Sc4AsS3 [Cmmm, no. 65] was studied in DFT (r2SCAN) (remark: metallic, and in good metals electrons carry most of the heat), where its bulk over shear modulus equals 1.63, its longitudinal sound speed equals 6.80 km/s, its transverse sound speed equals 3.95 km/s, its mean sound speed equals 4.38 km/s, its Debye temperature equals 494 K and its minimum lattice thermal conductivity equals 1.2 W/(m K).
CuGe2SiAs4 [Fmm2, no. 42] was studied in DFT (r2SCAN), where its mean Bader basin volume (Cu) equals 15.9 Å³, its mean Bader basin volume (Ge) equals 20.1 Å³, its mean Bader basin volume (Si) equals 14.9 Å³ and its mean Bader basin volume (As) equals 26.3 Å³.
Hf2Co [Fd-3m] was studied in DFT (r2SCAN), where its mean Bader charge (Hf) equals 0.97 e and its mean Bader charge (Co) equals -1.95 e.
Within r²SCAN+U shifted to the HSE06 gap, RaY2CoO5 [Immm, no. 71] is found to have an onset of direct absorption at 1 per μm of 4.48 eV, a theoretical onset above band gap of 0.95 eV, an onset of direct absorption at 10 per μm of 5.17 eV, a direct absorption at 589 nm of 0.00 per μm and an efficiency of an ideal solar cell 0.5 μm thick by direct absorption of 0.1 %.
ordered Ta0.5Nb1.5Ga [Cmmm, no. 65] was studied in DFT (r2SCAN), where its colour CIELAB (L*) equals 80, its colour CIELAB (a*) equals 0.00, its colour CIELAB (b*) equals 3 and its colour CIELAB (C*) equals 3.
Within r²SCAN+rVV10, GaPSe3S [P1, no. 1] is found to have a mean Bader charge (Ga) of 1.11 e, a mean Bader charge (P) of 0.77 e, a mean Bader charge (Se) of -0.39 e and a mean Bader charge (S) of -0.71 e.
Mg2Ni4Si3 [Cmce, no. 64] was studied in DFT (r2SCAN), where its field gradient Vzz (Mg) equals -0.63 ×10²¹ V/m², its field gradient's asymmetry (Mg) equals 0.97, its quadrupole coupling size (Mg) equals 3.01 MHz and its highest NQR line (Mg) equals 0.800 MHz.
Within DFT (r2SCAN), LaYNi4Sn2 [P-6m2, no. 187] is found to have a nearest neighbours (Ni–Sn) of 2.57 Å, a nearest neighbours (Y–Ni) of 2.77 Å and a nearest neighbours (La–Ni) of 2.98 Å.
K2AgLaCl6 [P21/c, no. 14] was studied in r²SCAN+rVV10, where its mean Bader charge (K) equals 0.87 e, its mean Bader charge (Ag) equals 0.64 e, its mean Bader charge (La) equals 2.09 e and its mean Bader charge (Cl) equals -0.74 e.
CuMg5Cl12 [C2/m] was studied in r²SCAN+U+rVV10, where its energy above hull equals 13 meV/atom and its density equals 2.58 g/cm³.
Within r²SCAN shifted to the HSE06 gap + SOC, TlAgCu2Br4 [I222, no. 23] is found to have a refractive index at 589 nm (along a) of 2.24, a refractive index at 589 nm (along b) of 2.21 and a refractive index at 589 nm (along c) of 2.19.
Within r²SCAN+rVV10, Cs2PuO5 [P4/mmm] is found to have a hole mass (in the ab plane) of 3.2 m_e and a hole mass (along c) of 2.9 m_e.
Y5Ru2Rh [I4/mcm, no. 140] was studied in DFT (r2SCAN), where its states at the Fermi level per eV per atom of its element (Y 4d) equals 0.50, its states at the Fermi level per eV per atom of its element (Ru 4d) equals 0.42 and its states at the Fermi level per eV per atom of its element (Rh 4d) equals 0.15.
Within DFT (r2SCAN), Ti6NbIr5 [Cmmm, no. 65] is found to have a mean Bader charge (Ti) of 1.45 e, a mean Bader charge (Nb) of -0.08 e and a mean Bader charge (Ir) of -1.73 e.
RbVTe2 [C2/c, no. 15] was studied in r²SCAN+rVV10, where its net moment equals 0.50 μB/atom.
Within DFT (r2SCAN), Y3In2Al2 [C2/m, no. 12] is found to have a mean Bader basin volume (Y) of 18.5 Å³, a mean Bader basin volume (In) of 35.3 Å³ and a mean Bader basin volume (Al) of 24.6 Å³.